Simulation summary

formula, symmetry, system, theory, remark, result
atomic O adsorbed on Ru(10-15) precovered with 1.2 chd per nm², -, "1.69 nm² cell, chd: 1,3-cyclohexadiene", r2SCAN+rVV10//rev-vdW-DF2, the same calculation in rev-vdW-DF2 missed its lab check on clean surfaces, energy of formation from H2O(g) and H2(g) -0.88 eV
single O atom inserted into amorphous W4N, -, "single cell, highest saddle point on the lowest-barrier percolation path, W neighbors at 1.91, 1.99 and 2.04 Å, no ZPE correction", PBEsol on rescaled r2SCAN geometries, "not checked against measurements; a most stable site has a host atom moved to another place, and a lower one may have been missed; for H in metallic glasses such barriers are mostly above the measured ones; a learned potential made the glass", activation barrier for diffusion 2.36 eV
substitutional N on the O site near the interface of Al2O3 on GaN(0001), -, "a-Al2O3/GaN(0001) (Ga face) interface 1, site in the a-Al2O3 1.1 Å from the interface, 2 Al + 1 Ga neighbours", HISS, one site in one model; the glass itself may hold the carrier; includes a wider rearrangement of the stack; not converged with the cell's size; the same calculation in HSE06 missed its lab check, "ε(+4/+3) − E_VBM, GaN 0.09 eV"
Co segregant at the O-terminated Ir(111)/SiO2(0001) coincidence interface (SiO2 as α-quartz), -, "one solute atom per 0.83 nm², with SiO2 strained -0.4% and -0.4% to fit a 13:4 surface-cell match at 13.9° rotation", RPBE, "the same calculation in r2SCAN missed its lab check; an idealized interface, with no sites tried inside the SiO2; the partner has distorted; the fracture surfaces are metastable; the bare oxygen-rich face may have a lower form", "free-surface minus interface segregation energy per solute atom (Rice-Wang, negative = embrittling), with the solute on the Ir fracture surface -0.05 eV"
orthorhombic antimony(III) selenide, -, "Pd_Sb defect, 4c Wyckoff site, 5 Se neighbors, mean distance 2.84 Å", r2SCAN+rVV10, -, nearest-neighbor Pd-Se distance (charge state -3) 2.43 Å; displacement of Pd from the lattice site in charge state -3 1.43 Å
Ti–O bond cleavage in Ti(OH)3-OTi(OH)3 (a cluster model of TiO2) by H3PO4 in aqueous solution, -, "2 addl. explicit H2O, 1 M etchant, alt. path (not lowest found), ligand association at the metal first", r2SCAN-D4/SMD//B3LYP-D4, "this method missed its lab check; the metal has fewer neighbors than in many solids, so may react far more easily than its film; the metal may hold too few waters; ωB97M-V's barriers on metals are below measured ones; forms with a further bridge, which can be much lower, were left out", "ΔG‡(25 °C, largest rise from reactants or any earlier minimum) 63.4 kJ/mol"
single interstitial Sn atom in a-La2O3, -, "q = +2 e, Fermi level in mid-gap, arithmetic mean over the global-minimum sites of the cells", r2SCAN+rVV10 on r2SCAN geometries, not checked against measurements; a learned potential made the glass; the glass settled further in some cells, solution energy with bulk tin as the reference state -1.01 eV; E_sol (ref. free Sn atom) -4.40 eV
4H-SiC, P63mc, "Mg on Si's site next to N on C's site, 4H polytype, charge 0, spin 1/2, on the hexagonal site of C and the quasi-cubic site of Si, about C1 symmetry, nucleus: C with 4 Si at 1.88 to 1.90 Å, 2.88 Å from the atom with the most spin, the lower in isotropic coupling's size of 2 such", PBEsol on HSE06 geometries, -, isotropic ¹³C hyperfine coupling constant 7.52 MHz; axial component b of the carbon-13 hyperfine tensor (A∥ = a + 2b) 6.03 MHz; spin density integrated over the atom's Voronoi cell 0.056 electrons
cyclic CH2CH2CH2CH2CH2CH2CH2CH2 adsorbed on the Rh(100) surface, -, -, optB88-vdW//rev-vdW-DF2, the same calculation in rev-vdW-DF2 missed its lab check on binding energies, "harmonic-oscillator adsorption free energy at 10 Pa, 200 °C 0.18 eV; harmonic-oscillator adsorption free energy at 10 Pa, 300 °C 0.43 eV; harmonic-oscillator adsorption free energy at 10 Pa, 400 °C 0.68 eV"
non-crystalline In2O3, -, "O atom (bonded to 4 In at 2.07 to 2.30 Å) (the lower in coupling of 2 such), quenched sample no. 5, free of defects", DFT-r2SCAN, such values missed their lab check; a learned potential made the glass, ¹⁷O C_Q -3.07 MHz; quadrupole asymmetry parameter η 0.69
adsorbate-free InAs(110), -, "reaction Zn(CH3)2(g) → ZnCH3* + CH3* (dissociative adsorption; ZnCH3 goes to the As atom and CH3 to the In atom) at two bonded surface atoms (bare In and bare As), A = 1.57 nm² per surface cell", ωB97M-V//r2SCAN+rVV10, not checked against measurements, "adsorption energy before reaction, E(adsorbed) − E(separated) -0.86 eV; reaction energy relative to the separated reactants -1.17 eV"
wurtzite aluminium nitride, No. 186, "Ga_Al-S_N pair, charge 0, spin 1/2, about Cs symmetry, nucleus: N with 4 Al at 1.86 to 1.90 Å, 3.21 Å from the atom with the most spin", DFT-HSE06, -, isotropic part of the nitrogen-14 hyperfine tensor 23.2 MHz; ¹⁴N anisotropic hyperfine constant b (A∥ = a + 2b) 1.66 MHz; C_Q(¹⁴N) -0.20 MHz; η 0.24; spin density integrated over the atom's Voronoi cell 0.047 electrons; s contribution to the site's PAW-sphere spin magnetisation 0.007 electrons